First-principles data

We ran r²SCAN on Rb2PbHf3O8 [R3m, #160] and found that its energy separation between the two highest valence bands is 0.16 eV.
We ran HSE on Ba2CoRuO6 [I4/mmm, #139] and found that its calculated E_gap is 1.63 eV.